According to transition-state theory on ωB97M-V//r2SCAN+rVV10, the reaction Ru(tmm)(CO)3 → Ru(tmm)(CO)2* + CO (Ru(tmm)(CO)3 = tricarbonyl(trimethylenemethane)ruthenium) on model SiOCH: methylated a-SiO2, 2.8 Si-CH3 nm⁻², 1.4 OH nm⁻² (1.45 nm² cell, gas at 10 Pa) (remark: r2SCAN+rVV10 missed its lab check on sticking probabilities; one patch of a glass that a learned potential made; the slab may have a lower form; with estimated vibrations) has a log10 of the net rate per site in s⁻¹ at 150 °C, for this reaction in the absence of competing ones of -14.6, a log10 of the net rate per site in s⁻¹ at 250 °C, for this reaction in the absence of competing ones of -11.9, a log10 of the net rate per site in s⁻¹ at 350 °C, for this reaction in the absence of competing ones of -10.1 and a log10 of the net rate per site in s⁻¹ at 450 °C, for this reaction in the absence of competing ones of -8.7.